* TiF₂ (#136): r²SCAN net magnetization 0.00 μ_B/atom
* Ta3C (C2/m): r²SCAN net magnetization 0.00 μ_B/atom
* Y₃Hf₃N₇ (#63): r2SCAN+rVV10 net magnetization 0.00 μ_B/atom
* Co₂ZnGe (#187): r²SCAN net magnetization 0.00 μ_B/atom
* Co₂HfSnO₆ (#14): r2SCAN+U+rVV10 net magnetization 0.00 μ_B/atom
* MgBe4CN2 (R-3m): r²SCAN net magnetization 0.00 μ_B/atom
* Mn₂WO₇ (#2): r2SCAN+U+rVV10 (remark: the magnetic order is undecided) net magnetization 0.07 μ_B/atom
* YHf₃N₃ (#166): r²SCAN net magnetization 0.00 μ_B/atom
* Ga2TiO2 (P21212): r²SCAN (remark: the magnetic order is undecided) net magnetization 0.07 μ_B/atom
* MgGe2Bi2 (P3): r2SCAN+rVV10 net magnetization 0.00 μ_B/atom
* In₂Te₃ (#160): r2SCAN+rVV10 net magnetization 0.00 μ_B/atom
* La₂Rh₃C₂ (#65): r²SCAN net magnetization 0.00 μ_B/atom